DFT results

| compound | symmetry | case | method | E_vac − E_CBM [eV] |
|---|---|---|---|---|
| aluminium arsenide | - | slab model of the (110) surface, about 8 Å thick, with P for the outermost As | BLYP | 3.95 |
| diamond cubic Si | Fd-3m | (001) surface, 17.8 Å film, hydrogen-capped | optB86b-vdW | 4.06 |
| GeAsSe | Pnna | sheet, 2 layers | revPBE+D3(BJ) | 3.82 |
| YSc2N3(010) slab | Immm | 6.9 Å film | PBEsol | 3.29 |